{"formula": "hydroxylated monoclinic HfO2(-111) (2.3 terminal and 2.3 bridging OH per nm²) with OH replaced by Cl at 0.8 per nm²", "case": "recoil ejection of Hf from the surface, kick along the outward normal to the Hf atom, which has 6 Hf-O and 1 Hf-Cl bonds to the surface and lies 1.91 Å below the highest atom, 1.31 nm² cell at 0 K, one trajectory after a recoil of 23.75 eV, the departing fragment being the kicked atoms with any ligands that hung on them, less any that have broken away", "xc": "r2SCAN molecular dynamics", "rise of the departing fragment (at 126.85 fs) [Å]": 3.50, "rise of the departing fragment (at 176.4 fs) [Å]": 4.02, "rise of the departing fragment (at 207.65 fs) [Å]": 4.51}